Calculated properties

Calculations on the point defect Mn_{Mg}⁰ in lithium magnesium manganese fluoride Li₂MgMnF₆ in R3 (supercell size: 40 atoms, reference: pure elements) with HSE (remark: doubtful: it includes the strain energy of another functional's geometry) yield a formation energy of 2.50 eV.
Calculations on a neutral Ir vacancy (next to 6 Fe and 6 Ir) in FeIr2 in P21/m (24-atom cell, Ir-rich) with SevenNet-l3i5 (machine-learned potential) (remark: doubtful: it relaxed to a cell whose proportions differ from the given one's by over 8%) yield a formation energy of 2.24 eV.
Calculations on a neutral N interstitial in V5Mo4 in I4/mmm (27-atom cell, Mo-rich) with HSE (remark: doubtful: it includes the strain energy of another functional's geometry) yield a formation energy of -2.72 eV.
With r²SCAN, we obtain for the point defect V_{Pb}⁰ in zirconium lead oxide Zr₂PbO₂ in I4/mmm (supercell size: 25 atoms, reference: pure elements) a formation energy of 1.64 eV.
With GGA-PBEsol, we obtain for the point defect Cᵢ⁰ in Lu-Pt-Al compound LuPtAl in Pnma (supercell size: 24 atoms, reference: pure elements) a formation energy of 1.44 eV.
With r²SCAN+SOC, we obtain for the point defect V_{Ru}⁰ (site 1 of 3) in Ru-Co-Al compound Ru₅CoAl₆ in P4/mmm (supercell size: 24 atoms, reference: pure elements) a formation energy of 1.47 eV.
Calculations on a neutral La vacancy in La2NiGeO6 in C2/m (30-atom cell, from the pure elements) with HSE (remark: not the ground state; doubtful: it includes the strain energy of another functional's geometry) yield a formation energy of 13.10 eV.
Calculations on the point defect V_{Pt}⁰ (site 2 of 4) in Sc-Pt-Zn compound Sc₂Pt₉Zn in P4/mmm (supercell size: 24 atoms, reference: pure elements) with r²SCAN yield a formation energy of 1.75 eV.